We ran MACE-MPA-0 (machine-learned potential) on As2 Nb1 Rh1 (No. 62) and found that its bulk modulus is 149 GPa.
We ran PBEsol on Fe3 Ni7 Pt2 (No. 115) and found that its bulk modulus is 233 GPa.
We ran PBEsol on Cr1 K1 Te2 (No. 166) and found that its bulk modulus is 37 GPa.
When S1 Sc1 Se1 (No. 12) is calculated with PET-MAD-S 1.6 (machine-learned potential), the bulk modulus is 45 GPa.
We ran PBEsol on S2 Sc4 Ta1 (No. 63) and found that its bulk modulus is 91 GPa.
We ran PBEsol on Ba1 O6 Pt1 Ru1 (No. 149) and found that its bulk modulus is 96 GPa.
We ran PBEsol on Hf5CN4 (I4/mmm) and found that its bulk modulus is 277 GPa.
We ran PBEsol on Ca4Ag2Ga (R-3m) and found that its bulk modulus is 34 GPa.
We ran SevenNet-0 (machine-learned potential) on Fe3Ga2SiGe3 (Cmcm) and found that its bulk modulus is 114 GPa.
When Co2 Fe3 Mn3 Ni2 (No. 99) is calculated with PET-OMat-S (machine-learned potential), the bulk modulus is 99 GPa.
When Mg2GeO4 (Fd-3m) is calculated with PBEsol, the bulk modulus is 171 GPa. In experiments on it, the bulk modulus is 179 GPa (spinel, single crystal, 298 K, adiabatic).
When Ag1 Hg1 Li1 Se4 Si1 (No. 7) is calculated with PET-MAD-S 1.6 (machine-learned potential), the bulk modulus is 41 GPa.
We ran PBEsol on Cu4 La1 S4 Te4 Y3 (No. 1) and found that its bulk modulus is 73 GPa.
We ran PBEsol on Au4 Ge3 Si1 Y4 (No. 8) and found that its bulk modulus is 106 GPa.
When Pd1 Rh2 (No. 139) is calculated with PET-MAD-S 1.6 (machine-learned potential), the bulk modulus is 224 GPa.
We ran SevenNet-l3i5 (machine-learned potential) on Fe1 Hf4 Si1 (No. 124) and found that its bulk modulus is 139 GPa.